{"formula": "Co₂InNb₂ (1 0 1)", "sg": "P4/mbm, No. 127", "case": "7.0-Å-thick slab", "xc": "HISS", "remark": "doubtful: it includes the strain energy of another functional's geometry", "surface energy σ [J/m^2]": 2.25}
{"formula": "FeMnSi₂Y", "sg": "I-4m2, No. 119", "xc": "DFT-HSE06", "density of states within about 0.2 eV of the Fermi energy [states/eV per atom]": 0.394, "spin polarization near E_F [%]": 3.86, "largest atomic spin magnetic moment [μB]": 3.305}
{"formula": "Ti2WC2", "sg": "R3m", "xc": "DFT-HSE06", "elastic tensor component C33 [GPa]": 521.4, "elastic tensor component C44 [GPa]": 148.8, "Poisson's ratio ν_H in the Hill approximation": 0.277}
{"formula": "ordered TiMo₄Ge₁.₅Si₁.₅", "sg": "P1, No. 1", "xc": "DFT-r2SCAN", "density of states within about 0.4 eV of the Fermi energy [states/eV per atom]": 0.552}
{"formula": "BiSbSnZn (11-20)", "sg": "R3m, No. 160", "case": "4.5-Å-thick slab", "xc": "EV93", "ionization energy [eV]": 4.24}
{"formula": "Si₆TaVW", "sg": "Fmm2, No. 42", "xc": "DFT-PBEsol", "density of states within about 0.2 eV of the Fermi energy [states/eV per atom]": 0.304}
{"formula": "Cr₂FeO₈Sr", "sg": "P-3m1, No. 164", "xc": "DFT-r2SCAN", "density of states within about 0.4 eV of the Fermi energy [states/eV per atom]": 0.256, "spin polarization near E_F [%]": -99.24, "largest atomic spin magnetic moment [μB]": 3.783}
{"formula": "ordered Sn₀.₃Ge₀.₁Si₀.₆", "sg": "Cm, No. 8", "case": "Vac_Si⁰ (site 4 of 6), supercell size: 30 atoms, reference: pure elements", "xc": "DFT-r2SCAN", "remark": "doubtful", "ΔE_f [eV]": 1.72}
{"formula": "LaP₂Pt₂Sr (11-20)", "sg": "P-3m1, No. 164", "case": "6.2-Å-thick slab", "xc": "DFT-r2SCAN", "work function Φ [eV]": 3.63}
{"formula": "As₂HgK₂Na₂ (11-20)", "sg": "R-3m, No. 166", "case": "5.3-Å-thick slab", "xc": "DFT-r2SCAN", "surface energy σ [J/m^2]": 0.25}
{"formula": "Nb5VCr2", "sg": "C2", "xc": "RPA@r²SCAN", "remark": "doubtful: it includes the strain energy of another functional's geometry", "energy of mixing ΔE_mix (reference states: V₃Cr and Nb₃Cr, both in space group Immm) [meV/atom]": 12.39}
{"formula": "Co₂Pt", "case": "(110)-oriented film, approx. thickness: 7 Å, orientation: {100} (parent cubic basis)", "xc": "DFT-HSE06", "remark": "doubtful: the cells may be in different spin or electronic states, so their differences needn't come from the stated change", "magnetization M [μ_B/atom]": 1.54}
{"formula": "GdCuGe", "sg": "P63/mmc", "xc": "DFT-r2SCAN", "polycrystalline shear wave velocity [km/s]": 2.598, "Debye temperature from elastic constants [K]": 318.6}
{"formula": "Rh2Pt", "sg": "I4/mmm", "case": "(110) surface, 9.5 Å film", "xc": "PET-OMAD-S (machine-learned potential)", "surface energy σ [J/m^2]": 2.47}
{"formula": "SbZr", "sg": "Cmcm, No. 63", "xc": "DFT-r2SCAN", "volume [Å3/atom]": 23.8}
{"formula": "AuTi₂V", "sg": "P4₂/mmc, No. 131", "case": "Mn_Ti, on 1 of 16 sublattice sites", "xc": "DFT-PBEsol", "density of states within about 0.4 eV of the Fermi energy [states/eV per atom]": 1.068, "spin polarization near E_F [%]": -0.50, "total spin moment m_s of the cell [μB]": 0.944, "largest atomic spin magnetic moment [μB]": 1.626}
{"formula": "Hf₂Te₃ (1 0 0)", "sg": "P2₁/m, No. 11", "case": "13.9-Å-thick slab", "xc": "r²SCAN+SOC", "remark": "doubtful: it includes the strain energy of another functional's geometry", "surface energy σ [J/m^2]": 0.56}
{"formula": "Hf2ZrS3Se3", "sg": "R3", "case": "Bi substituting for Zr, 1 in 4", "xc": "r²SCAN+rVV10", "a-axis lattice constant [angstrom]": 6.470, "c lattice constant [angstrom]": 17.98, "average distance from the dopant site to its 6 nearest neighbors [angstrom]": 2.816, "relative change in mean atomic volume [%]": 0.910}
{"formula": "AgBa₂", "case": "(100)-oriented film, ca. 12 Å thick, outermost silver exchanged for zinc", "xc": "DFT-HSE06", "theoretical VBM–CBM gap [eV]": 0.00}
{"formula": "Pd₇Pt₃ (1 0 0)", "sg": "C2/m, No. 12", "case": "20.6-Å-thick slab", "xc": "DFT-PBEsol", "work function Φ [eV]": 5.13}
{"formula": "HgMg₂Se₃", "sg": "Cc, No. 9", "case": "Tl_Hg, on 1 of 6 sublattice sites", "xc": "DFT-HSE06", "theoretical largest gap near E_F [eV]": 1.167, "theoretical E_LUMO − E_HOMO [eV]": 0.290, "largest atomic spin magnetic moment [μB]": 0.206}
{"formula": "orthorhombic Al₆Mn", "case": "Li_Al (site 1 of 3), on 1 of 24 sublattice sites", "xc": "DFT-r2SCAN", "a-axis lattice constant [angstrom]": 7.485, "length of lattice vector b [angstrom]": 6.372, "c lattice constant [angstrom]": 8.795, "average distance from the dopant site to its 11 nearest neighbors [angstrom]": 2.721, "relative change in mean atomic volume [%]": 0.261}
{"formula": "Co₃Ti₅", "sg": "P6₃/mcm, No. 193", "case": "Ti_Co⁰, 32-atom supercell", "xc": "DFT-PBEsol", "density of states within about 0.4 eV of the Fermi energy [states/eV per atom]": 1.131}
{"formula": "Cd3STe2", "sg": "Imm2", "case": "Br substituting for S, 1 in 5", "xc": "DFT-HSE06", "substitutional energy [eV]": 1.01}